Calculated properties

r2SCAN with semicore states predicts that a Zn atom (bonded to 5 O at 1.99 to 2.25 Å) in amorphous multicomponent oxide with In, Ga and Zn cations in a mole ratio of 1:3:6 (melt-quench model no. 2, without defects) (remark: such values missed their lab check; a learned potential made the glass) has a quadrupole coupling C_Q of ⁶⁷Zn of 14.2 MHz. r2SCAN+rVV10 predicts that ZrCl4 adsorbed on bare Ni(111) (coverage 1.20 per nm², intact) has a shortest bond from adsorbate Zr to surface Ni of 2.24 Å, a shortest bond from adsorbate Cl to surface Ni of 2.39 Å and a largest change in Zr-Cl bond length on adsorption of 0.229 Å. hybrid DFT (HSE06) gives polar orthorhombic (Pca21) Hf0.25Zr0.75O2 with Y on 12.5% of the cation sites and compensating vacancies on 3.12% of the O sites (σ = 0, single SQS configuration, Zr21Hf7Y4O62) (remark: not checked against measurements; a more distorted form of the stress-free polar phase is lower) a lattice constant a of 5.258 Å, a lattice constant b of 5.106 Å and a lattice constant c of 5.129 Å. DFT (r2SCAN) gives an O atom (bonded to 3 Ga; 2.35 Å from the defect) at interstitial H (charge -1; as H on metal; nearest metals Ga at 1.7 Å, Ga at 1.8 Å, Ga at 2.6 Å, Ga at 3.2 Å and Ga at 3.4 Å) in amorphous Ga2O3 (remark: not checked against measurements; a learned potential made the glass; usually not the lowest form at this charge; without the cell's charged background, about 0.2 eV higher per unit of positive charge; with the core hole its sign may differ) an initial-state O 1s binding-energy shift (relative to its element's mean in the defect-free film) of -0.21 eV and an initial-state O 1s binding-energy shift (relative to the same atom without the defect) of -0.33 eV.